First-principles data

With transition-state theory on r2SCAN+rVV10, we obtain for the reaction MoOCl4 → MoOCl4* (with its Mo=O added across a bond of the surface's Si, which opens) on dehydrated amorphous SiO2 with 1.4 free OH groups per nm² and strained, exposed Si atoms (supercell area 1.45 nm², p_gas = 10 Pa) (remark: this method missed its lab check on sticking probabilities; one patch of a glass that a learned potential made; the product can fall back, so it assumes a further step that takes 1 s; the slab has a lower form; with estimated vibrations) a log₁₀ of the net reaction rate per surface site (s⁻¹) at 150 °C, side reactions ignored of 2.3, a log₁₀ of the net reaction rate per surface site (s⁻¹) at 250 °C, side reactions ignored of 0.4, a log₁₀ of the net reaction rate per surface site (s⁻¹) at 350 °C, side reactions ignored of -1.8 and a log₁₀ of the net reaction rate per surface site (s⁻¹) at 450 °C, side reactions ignored of -3.4.